DFT results

Within transition-state theory on RPBE//r2SCAN+rVV10, the reaction O-H* + AlMe3 → O-AlMe2* + CH4 (first ligand exchange) on TiN(111), with a full layer of O in the places of the next N, and H on one O in three (0.93 nm² cell) (remark: r2SCAN+rVV10 missed its lab check on barriers) is found to have a base-10 logarithm of the rate constant (s⁻¹) at 100 °C, with the adsorbed state as the initial state of 11.4 and a base-10 logarithm of the rate constant (s⁻¹) at 200 °C, with the adsorbed state as the initial state of 11.8.
The etch step (*Ge)(*Si)Ge(OH)2 + H2O(g) + H2O(g) → (*Si)Ge(OH)3 + *GeH + H2O(g) (H2O breaking the Ge-Ge back bond, with a second H2O as the proton's relay; once the site has reacted with 1 H2O) on H-covered Si0.5Ge0.5(100) surface (2×1, 1 H on each dimer atom) (at the Ge that starts bonded to O at 1.79, O at 1.80, Si at 2.40 and Ge at 2.44 Å, whose 2.44 Å bond breaks, 1.22 nm² cell) was studied in transition-state theory on rev-vdW-DF2//r2SCAN+rVV10 (remark: r2SCAN+rVV10 missed its lab check on barriers; one random arrangement of the alloy), where its log10 of the forward rate constant (s⁻¹) at 25 °C, starting from the adsorbed reactant equals -22.9, its log10 of the forward rate constant (s⁻¹) at 250 °C, starting from the adsorbed reactant equals -8.2 and its log10 of the forward rate constant (s⁻¹) at 600 °C, starting from the adsorbed reactant equals -0.3.